Calculated properties

At the r2SCAN meta-GGA level, K2VO6P in No. 14 shows an rms displacement u_rms of K along [100] at T = 298 K of 0.163 Å, an RMS atomic displacement (K, b axis, 298 K) of 0.157 Å, an rms vibrational amplitude of potassium in the c direction at 298 K of 0.187 Å, an rms displacement u_rms of V along [100] at T = 298 K of 0.113 Å, an RMS atomic displacement (V, b axis, 298 K) of 0.130 Å and an rms vibrational amplitude of vanadium in the c direction at 298 K of 0.108 Å.

At the r2SCAN meta-GGA level, SnBi2CaO6 in No. 146 shows an ordinary refractive index of 2.264 and a refractive index for polarisation parallel to the c-axis of 2.204.

According to r2SCAN meta-GGA, Ag2GeS3 in Cmc21 (remark: signs depend on the cell's orientation) has an ionic contribution to the electro-optic coefficient r51 of 2.62 pm/V, an ionic contribution to the electro-optic coefficient r33 of -2.73 pm/V, an ionic contribution to the electro-optic coefficient r13 of 1.58 pm/V, an ionic contribution to the electro-optic coefficient r23 of 1.34 pm/V and an ionic contribution to the electro-optic coefficient r42 of 0.88 pm/V.

At the r2SCAN meta-GGA level, TaFeRuAl in F-43m shows a Frohlich constant for electrons of 0.160, an e⁻ polaron binding energy of 5.9 meV, an electron polaron effective mass of 0.26 m₀, a hole Fröhlich coupling constant of 0.209, an Eb (hole polaron) of 7.7 meV and a polaron-renormalised hole mass of 0.49 m₀.